polar Pca2_1 Hf0.5Zr0.5O2(001) slab between the O faces of two RuO2(100) electrodes shorted together, 8 cation planes thick, ordered alloy, rutile RuO2 strained to fit the film, abrupt single-domain model, polarization counted from cubic fluorite, with 1/2 N added for each outermost cation at its top interface, polarized toward the top interface, planes counted from the interface that the polarization points away from | r2SCAN+rVV10 (remark: not checked against measurements) | mean net Bader charge on the cations of cation layer 7: 2.66 e | mean net Bader charge on the cations of cation layer 8: 2.63 e
bare, unpassivated (110) GaAs, O atom (bonded to O, and to 2 Ga of the surface) of intact adsorbed O2, at a coverage of 0.74/nm² | HSE06 ΔSCF on r2SCAN+rVV10 geometries (remark: its lab check passed, but had no case like this; a bond of the surface opens; less sure, as electrons probably drifted into a level that the hole pulls down) | O 1s binding energy (referenced to the vacuum level of the adsorbate-free surface, calibrated to one measured line): 536.67 eV
the gas-phase ligand exchange Al(N(CH3)2)3 + Si2H6 → AlH(N(CH3)2)2 + CH3N(CH3)SiH2SiH3 | ωB97X-D3(BJ) | Al–H internuclear separation for the new bond in the first-listed product: 1.58 Å | Al–H Mayer bond order in the first product (new bond): 0.98 | net atomic charge of Al in the first product by Hirshfeld partitioning: 0.53 e | interatomic distance R(Si-N) of the newly created bond in the second product: 1.72 Å | Mayer bond order of the second product's new silicon–nitrogen bond: 1.12 | reaction-site Si charge in product 2 (Hirshfeld partitioning): 0.26 e
amorphous oxide of In and Zn in the atomic ratio 1:2, O atom (bonded to 3 In and 1 Zn at 2.04 to 2.40 Å), melt-quench model no. 4, without defects | r2SCAN with semicore states (remark: such values missed their lab check; a learned potential made the glass) | ¹⁷O C_Q: 4.54 MHz